When N on O's site in La2Zr2O5SeS (Cmcm) is calculated with the study of a defect (r²SCAN, against HSE06's band edges, with one trapped carrier's self-interaction removed), the formation energy of the defect with the Fermi level at mid-gap, under growth conditions that favour it is 0.67 eV.